At the LDA level, a neutral Zn vacancy in V4ZnC2S [P-6m2] (32-atom cell) shows a DOS within ~0.4 eV of EF of 0.688 states/eV per atom. At the OFR2 level, a Ge_Sn center in tetragonal ordered Fe3Sn0.5Si0.5 [P4/mmm, no. 123] (site fraction 1/4) shows a DOS within ~0.4 eV of EF of 0.797 states/eV per atom, a spin polarization near the Fermi level of -18.90 %, a cell spin magnetic moment of 45.56 Bohr magnetons and a maximum atom-resolved spin moment of 2.617 Bohr magnetons. At the HSE06 level, Zn substituting for Sn in Ba2Ga3Sn [Pmm2] (1 in 4) shows a DOS within ~0.4 eV of EF of 0.413 states/eV per atom. According to OFR2, monoclinic intermetallic Mo2Ir3Pt3 [Pm, no. 6] has a DOS within ~0.4 eV of EF of 0.985 states/eV per atom and a formation energy referenced to the P63/mmc phases of MoIr3 and MoPt3 of 68.63 meV per atom. At the r2SCAN+D3(BJ) level, Ti5Zn4Al [P4/mmm] shows a DOS within ~0.4 eV of EF of 0.532 states/eV per atom, a spin polarization near the Fermi level of 7.96 % and a maximum atom-resolved spin moment of 0.863 Bohr magnetons. At the HSE06 level, a V_Al^0 center in tetragonal intermetallic Hf2PtAl2 [P4/mbm, no. 127] (40 atoms per supercell) shows a DOS within ~0.4 eV of EF of 0.347 states/eV per atom. According to HSE12s, a neutral O interstitial in Pd8Ga2Ge [Immm] (33-atom cell) has a DOS within ~0.4 eV of EF of 0.265 states/eV per atom. According to PBEsol, Cu substituting for Sn in Ti3Sn [Pm-3m] (1 in 8) has a DOS within ~0.4 eV of EF of 1.403 states/eV per atom. At the PBEsol level, a Pb_V center in B2 VRu (site fraction 1/16) shows a DOS within ~0.4 eV of EF of 1.458 states/eV per atom. According to r2SCAN, orthorhombic intermetallic FeNi5 [Amm2, no. 38] has a DOS within ~0.4 eV of EF of 0.998 states/eV per atom, a spin polarization near the Fermi level of -70.35 % and a maximum atom-resolved spin moment of 3.042 Bohr magnetons. At the LDA level, hexagonal Sb2Te shows a DOS within ~0.4 eV of EF of 0.159 states/eV per atom. According to PBEsol, an Ag_Bi center in orthorhombic intermetallic Ti6NbBi [Amm2, no. 38] (site fraction 1/4) has a DOS within ~0.4 eV of EF of 1.292 states/eV per atom. At the LDA level, Au substituting for Zn in Ca3Mg7Zn2 [R-3m] (1 in 8) shows a DOS within ~0.4 eV of EF of 0.605 states/eV per atom. At the LDA level, a Mo_Cr center in tetragonal intermetallic CrAl3 [I4/mmm, no. 139] (site fraction 1/8) shows a DOS within ~0.4 eV of EF of 0.476 states/eV per atom, a spin polarization near the Fermi level of 1.11 %, a cell spin magnetic moment of 0.708 Bohr magnetons and a maximum atom-resolved spin moment of 1.823 Bohr magnetons. At the HSE12 level, orthorhombic Ti3GaO (titanium gallium oxide) [Cmcm, no. 63] shows a DOS within ~0.4 eV of EF of 0.422 states/eV per atom. At the PBEsol level, Rh substituting for Mo in A15 Mo3Si [Pm-3n] (1 in 24) shows a DOS within ~0.4 eV of EF of 0.541 states/eV per atom.